DFT results

w-aluminum nitride, Ta-on-Al substitution, charge -1, spin 3/2, about Cs symmetry, nucleus: N with 3 Al at 1.82 to 1.86 Å and 1 Ta at 2.08 Å, 2.08 Å from the atom with the most spin, mean of 2 alike by r²SCAN on HSE06 geometries (remark: sensitive to the k-mesh; the sign means little, as η is near 1) -> quadrupolar coupling constant C_Q for nitrogen-14 0.20 MHz